* LiZnN (space group I-4): r²SCAN net spin moment 0.00 μB per atom
* NaCuFe2S4 (space group Pc): r²SCAN E(lowest non-FM order) − E(FM) -492 meV per magnetic atom
* Ga2ZrS4 (space group P3m1, no. 156): HSE06 calculated lowest direct bandgap 1.91 eV
* CH4O2Se (space group P-1, no. 2): PBE+D3 density ρ 2.46 g/cc
* Lu2TaO5(OH) (space group Pc, no. 7): HSE06 volume 11.5 Å^3/atom
* HoIr2B2 (space group Fddd, no. 70): PBE (remark: 4f moments left out) net spin moment 0.00 μB per atom
* CeOsB2 (space group Pnma, no. 62): r²SCAN calculated Eg 0.00 eV
* ScCr2Al4 (space group I4/mmm), no spin: r²SCAN volume 14.9 Å^3/atom
* Na4BeN2 (space group R-3m, no. 166): r²SCAN volume 14.5 Å^3/atom
* chromium(II) fluoride (CrF2) (space group R-3, no. 148): r2SCAN+U+rVV10 net spin moment 0.00 μB per atom
* Cs2CrO3 (space group Cmcm): r²SCAN volume 19.2 Å^3/atom
* ordered Ba0.5Ca0.5Se (space group R-3m, no. 166): PBE formation energy per atom -2.02 eV atom⁻¹